{"compound": "CaSi2", "space_group": "R-3m", "system": "0.2 at.% excess Si", "method": "RPBE + transition-state theory with r2SCAN vibrations", "remark": "the same calculation in r2SCAN missed its lab check on diffusion in compounds; a lower path may exist", "Ea of Ca net-transport diffusivity (not tracer) at 300 °C, ∥ c [eV]": 4.07, "log₁₀ of the c-axis Ca diffusivity for net mass transport (not the tracer diffusivity) in cm²/s at 100 °C": -53.6, "log₁₀ of the c-axis Ca diffusivity for net mass transport (not the tracer diffusivity) in cm²/s at 300 °C": -34.4, "log₁₀ of the c-axis Ca diffusivity for net mass transport (not the tracer diffusivity) in cm²/s at 400 °C": -29.1}
{"compound": "CaSi", "space_group": "Cmcm", "system": "0.2 atomic percent excess calcium", "method": "PBEsol + transition-state theory with r2SCAN vibrations", "remark": "the same calculation in r2SCAN missed its lab check on diffusion in compounds; a lower path may exist", "Ea of Ca net-transport diffusivity (not tracer) at 300 °C, ∥ c [eV]": 1.68, "log₁₀ of the c-axis Ca diffusivity for net mass transport (not the tracer diffusivity) in cm²/s at 100 °C": -26.6, "log₁₀ of the c-axis Ca diffusivity for net mass transport (not the tracer diffusivity) in cm²/s at 300 °C": -18.6, "log₁₀ of the c-axis Ca diffusivity for net mass transport (not the tracer diffusivity) in cm²/s at 400 °C": -16.4}
{"compound": "Al4Ca", "space_group": "I4/mmm", "system": "stoichiometric crystal", "method": "RPBE + transition-state theory with r2SCAN vibrations", "remark": "the same calculation in r2SCAN missed its lab check on diffusion in compounds; a lower path may exist", "Ea of Ca net-transport diffusivity (not tracer) at 300 °C, ∥ c [eV]": 4.14, "log₁₀ of the c-axis Ca diffusivity for net mass transport (not the tracer diffusivity) in cm²/s at 100 °C": -52.1, "log₁₀ of the c-axis Ca diffusivity for net mass transport (not the tracer diffusivity) in cm²/s at 300 °C": -32.8, "log₁₀ of the c-axis Ca diffusivity for net mass transport (not the tracer diffusivity) in cm²/s at 400 °C": -27.4}